Calculations on beta-WB (space group Cmcm) (-1.6% [010] uniaxial strain) with DFT-LDA yield a density of electronic states g(E) within roughly 0.2 eV on either side of the Fermi level of 0.392 states/eV per atom and an average Fermi velocity of 6.594 10⁵ m/s.
With DFT-LDA, we obtain for Ba2TbSbO6 (space group Fm-3m) (remark: doubtful: the gap is so narrow that the bands may be crossed or inverted) a theoretical band gap of 0.04 eV.
Calculations on MoMnFeZn (space group F-43m) (-4.5% (001) biaxial strain) with CHGNet 0.3.0 (machine-learned potential) yield an atomic volume of 13.0 Å³ per atom.
With DFT (PBEsol), we obtain for Ni4AgPdSn8 (space group C2/m) (-2% biaxial strain in the (001) plane) an atomic volume of 18.7 Å³ per atom.